Computed values

crystal; space group; case; theory; lowest optical phonon frequency at Γ (imaginary shown as negative) [cm-1]
ZrGeSi2O8; Cmm2, no. 35; -; rigid-ion Morse (force field); -129.8
InAlSb2; P-4m2, no. 115; (001) biaxial strain, ε = -2.25%; GGA-PBE; 58.11
zincblende iron mononitride; F-43m, no. 216; [110] axis strained uniaxially by -1.6%; GGA-PBEsol; 648.3
CdZnGeO4; Pmma, no. 51; -; GGA-PBE; 37.25